{"formula": "rhombohedral MgSc₂MnO₆", "sg": "#148", "xc": "PBEsol", "elastic stiffness constant C33 [GPa]": 212.5, "elastic stiffness constant C44 [GPa]": 74.22, "maximum spin magnetic moment on a single atom [μB]": 2.505, "Hill-averaged Poisson ratio": 0.253, "vL (polycrystal) [km/s]": 7.772, "isotropic aggregate VS [km/s]": 4.471}
{"formula": "tetragonal RhPt₅Pd₄", "sg": "#123", "xc": "PBEsol", "elastic stiffness constant C33 [GPa]": 318.2, "elastic stiffness constant C44 [GPa]": 92.43, "Hill-averaged Poisson ratio": 0.365, "vL (polycrystal) [km/s]": 4.572, "isotropic aggregate VS [km/s]": 2.110, "Debye temperature derived from elastic moduli [K]": 289.2}
{"formula": "rhombohedral Sr₄CaAl₉", "sg": "#166", "xc": "PBEsol", "elastic stiffness constant C33 [GPa]": 97.33, "elastic stiffness constant C44 [GPa]": 27.97, "Hill-averaged Poisson ratio": 0.212}
{"formula": "rhombohedral Ca₄Ag₃Bi", "sg": "#166", "xc": "r²SCAN", "elastic stiffness constant C33 [GPa]": 40.93, "elastic stiffness constant C44 [GPa]": 18.98, "Hill-averaged Poisson ratio": 0.291, "vL (polycrystal) [km/s]": 3.329, "isotropic aggregate VS [km/s]": 1.807, "Debye temperature derived from elastic moduli [K]": 200.6}
{"formula": "tetragonal Ca₃W₂N₆", "sg": "#139", "xc": "PBEsol", "elastic stiffness constant C33 [GPa]": 211.3, "elastic stiffness constant C44 [GPa]": 51.14, "Hill-averaged Poisson ratio": 0.297, "vL (polycrystal) [km/s]": 6.141, "isotropic aggregate VS [km/s]": 3.300, "Debye temperature derived from elastic moduli [K]": 462.9}
{"formula": "tetragonal B₃N₂P", "sg": "#119", "xc": "PBEsol", "elastic stiffness constant C33 [GPa]": 567.4, "elastic stiffness constant C44 [GPa]": 291.9, "Hill-averaged Poisson ratio": 0.148, "empirically predicted hardness HV [GPa]": 38.12, "vL (polycrystal) [km/s]": 13.54, "isotropic aggregate VS [km/s]": 8.704}
{"formula": "tetragonal ZrNb₃C₂N₂", "sg": "#123", "xc": "PBEsol", "elastic stiffness constant C33 [GPa]": 614.6, "elastic stiffness constant C44 [GPa]": 144.4, "Hill-averaged Poisson ratio": 0.247, "vL (polycrystal) [km/s]": 8.371, "isotropic aggregate VS [km/s]": 4.855, "Debye temperature derived from elastic moduli [K]": 719.4}
{"formula": "tetragonal Hf₅TaFe₄", "sg": "#123", "xc": "r²SCAN", "elastic stiffness constant C33 [GPa]": 278.2, "elastic stiffness constant C44 [GPa]": 86.68, "Hill-averaged Poisson ratio": 0.273, "vL (polycrystal) [km/s]": 4.707, "isotropic aggregate VS [km/s]": 2.631, "Debye temperature derived from elastic moduli [K]": 344.6}